Calculated properties

Calculations on H2O adsorbed on a full inhibitor layer of bis(dimethylamino)dimethylsilane (bound by SiMe2(NMe2)2 + H* → SiC4H12N* + C2H7N; 0.7 per nm²) on methylated amorphous SiO2 with 2.8 Si-CH3/nm² and 1.4 OH/nm² (model of SiOCH) (1.45 nm² surface unit cell, gas-phase pressure of 10 Pa) with transition-state theory on optB88-vdW//r2SCAN+rVV10 (remark: r2SCAN+rVV10 missed its lab check on layers' densities and losses; one patch of a glass that a learned potential made; the slab may have a lower form) yield a common logarithm of the fraction of sites occupied by the intact molecule at equilibrium at 250 °C, disregarding reactions of -7.7.
With transition-state theory on optB88-vdW//r2SCAN+rVV10, we obtain for tetrakis(dimethylamido)hafnium adsorbed on a full inhibitor layer of ethanethiol (bound by EtSH → C2H5S* + ½ H2; 6.3 per nm²), less one molecule per cell, on bare ruthenium(0001) (1.57 nm² surface unit cell, gas-phase pressure of 10 Pa) (remark: not checked against measurements; with estimated vibrations) a common logarithm of the fraction of sites occupied by the intact molecule at equilibrium at 250 °C, disregarding reactions of -8.2.
With transition-state theory on optB88-vdW//r2SCAN+rVV10, we obtain for MoCl5 adsorbed on a full inhibitor layer of dichlorodimethylsilane (bound by SiMe2Cl2 + H* → SiC2H6Cl* + HCl; 3.6 per nm²), less one molecule per cell, on a-Al2O3 (7.2 OH/nm²) (1.11 nm² surface unit cell, gas-phase pressure of 10 Pa) (remark: not checked against measurements; one patch of a glass that a learned potential made; the slab has a lower form; with estimated vibrations) a common logarithm of the fraction of sites occupied by the intact molecule at equilibrium at 400 °C, disregarding reactions of -7.0.
Calculations on GeH4 adsorbed on amorphous Si3N4 with 4.3 NH2 and 4.3 NH per nm² (1.16 nm² cell, gas at 10 Pa) with transition-state theory on ωB97M-V//r2SCAN+rVV10 (remark: not checked against measurements; one patch of a glass that a learned potential made; the slab has a lower form) yield a common logarithm of the fraction of sites occupied by the intact molecule at equilibrium at 250 °C, disregarding reactions of -7.5.
Calculations on tricarbonyl(trimethylenemethane)ruthenium adsorbed on a full inhibitor layer of aniline (bound by aniline + OH* → C6H6N* + H2O; 4.2 per nm²) on a-HfO2 (6.7 OH/nm²) (1.19 nm² surface unit cell, gas-phase pressure of 10 Pa) with transition-state theory on optB88-vdW//r2SCAN+rVV10 (remark: not checked against measurements; one patch of a glass that a learned potential made; with estimated vibrations) yield a common logarithm of the fraction of sites occupied by the intact molecule at equilibrium at 250 °C, disregarding reactions of -8.4.
Calculations on triisobutylaluminium adsorbed on bare W(110) (1.48 nm² cell, gas at 10 Pa) with transition-state theory on rev-vdW-DF2//r2SCAN+rVV10 (remark: this method missed its lab check on desorption) yield a common logarithm of the fraction of sites occupied by the intact molecule at equilibrium at 250 °C, disregarding reactions of 0.0.
With transition-state theory on r2SCAN+rVV10, we obtain for (cyclopentadienyl)trimethoxohafnium adsorbed on O-covered TiN(111) (1 ML O in the sites the next N layer would occupy), 1/3 of the O carrying H (0.93 nm² surface unit cell, gas-phase pressure of 10 Pa) (remark: not checked against measurements; crowded by its periodic images) a common logarithm of the fraction of sites occupied by the intact molecule at equilibrium at 250 °C, disregarding reactions of -2.1.
With transition-state theory on rev-vdW-DF2//r2SCAN+rVV10, we obtain for tetrakis(dimethylamido)hafnium adsorbed on a full inhibitor layer of methanesulfonic acid (bound by MeSO3H → CH3SO3* + ½ H2; 5.4 per nm²), less one molecule per cell, on bare copper(111) (1.48 nm² surface unit cell, gas-phase pressure of 10 Pa) (remark: not checked against measurements; the inhibitors move aside, over an unknown barrier; the reference layer relaxed to a lower form; with estimated vibrations) a common logarithm of the fraction of sites occupied by the intact molecule at equilibrium at 250 °C, disregarding reactions of -8.8.
Calculations on MoO2Cl2 adsorbed on a full inhibitor layer of phenol (bound by phenol → C6H5O* + ½ H2; 2.6 per nm²) on bare molybdenum(110) (1.54 nm² surface unit cell, gas-phase pressure of 10 Pa) with transition-state theory on r2SCAN+rVV10 (remark: not checked against measurements; with estimated vibrations) yield a common logarithm of the fraction of sites occupied by the intact molecule at equilibrium at 400 °C, disregarding reactions of -6.8.
Calculations on tetrakis(dimethylamido)hafnium adsorbed on a full inhibitor layer of ethanol (bound by EtOH + OH* → C2H5O* + H2O; 4.7 per nm²), less one molecule per cell, on a-Ta2O5 (4.7 OH/nm²) (1.27 nm² surface unit cell, gas-phase pressure of 10 Pa) with transition-state theory on ωB97M-V//r2SCAN+rVV10 (remark: not checked against measurements; one patch of a glass that a learned potential made; the slab has a lower form; with estimated vibrations) yield a common logarithm of the fraction of sites occupied by the intact molecule at equilibrium at 250 °C, disregarding reactions of -0.8.
Calculations on PCl3 adsorbed on Si(100)-(2×1), with one Cl on each dimer atom (1.18 nm² cell, gas at 10 Pa) with transition-state theory on HSE06-D3(BJ)//r2SCAN+rVV10 (remark: not checked against measurements) yield a common logarithm of the fraction of sites occupied by the intact molecule at equilibrium at 250 °C, disregarding reactions of -9.1.